Computed values

RhZn3Sb3 (Pm)
functional: r2SCAN+rVV10
mass density: 7.52 g/cc
decomposition energy ΔEd (compound minus competing phases): 80 meV per atom
cohesive energy per atom: 2.94 eV atom⁻¹
density of states at the Fermi level: 0.27 per eV per atom

epsilon-Fe3Ge, (21-30) facet
functional: r2SCAN
surface energy: 1.70 J m-2

Na3Sr5Nb4V4O24 (C2), (110) facet
functional: r2SCAN
surface energy: 1.09 J m-2

L10 VRh, (100) facet
functional: r2SCAN
surface energy: 2.70 J m-2

CoIr (I4_1/amd), (112) facet
functional: r2SCAN
vacuum work function: 5.23 eV

MnNi3 (P6_3/mmc)
functional: r2SCAN
mass density: 8.54 g/cc
decomposition energy ΔEd (compound minus competing phases): 32 meV per atom
cohesive energy per atom: 4.45 eV atom⁻¹
density of states at the Fermi level: 0.64 per eV per atom

Rb2W2O3(O2)4·3H2O (P-1)
functional: G0W0 from r2SCAN
minimum direct band gap Eg (G0W0 on r2SCAN): 6.28 eV
lowest direct bandgap relative to the fundamental bandgap (one-shot GW from r2SCAN): 0.01 eV

AlWO5 (P21/c)
functional: r2SCAN+rVV10
V/N: 11.1 Å^3/atom

Bi2Fe4O9 (R-3c)
functional: r2SCAN
theoretical min. direct gap: 1.24 eV
experimental value: Bi2Fe4O9 (Pbam): smallest direct gap 2.8 eV (film, optical)

WNiP (P-62m)
functional: r2SCAN
magnetic moment per atom: 0.00 μ_B/atom

La2CuFeO6 (Pmn2_1)
functional: r2SCAN+U
K0: 165 GPa

Ta2Zn4N (P3)
functional: r2SCAN
mass density: 10.96 g/cc
decomposition energy ΔEd (compound minus competing phases): 69 meV per atom
cohesive energy per atom: 4.20 eV atom⁻¹
density of states at the Fermi level: 0.25 per eV per atom

Cr2CN (P63/mmc), double counting: fixed, bands: r2scan, kelvin: 600
functional: r2SCAN+DMFT at 600 K with a fixed double counting, paramagnetic
Eg (DMFT, paramagnetic): 0.0 eV
maximum persistent local magnetic moment along one axis in the paramagnetic state (DMFT): 0.73 μ_B
largest equal-time local moment along one axis in DMFT: 2.05 μ_B

NbAsS5 (P-1)
functional: r2SCAN+rVV10
mass density: 3.59 g/cc
decomposition energy ΔEd (compound minus competing phases): 58 meV per atom
cohesive energy per atom: 4.16 eV atom⁻¹

NbTc2 (I4/mmm), (102) surface
functional: r2SCAN
surface energy: 2.74 J m-2

LaGaMoO6 (Pna2_1)
functional: r2SCAN
magnetic moment per atom: 0.00 μ_B/atom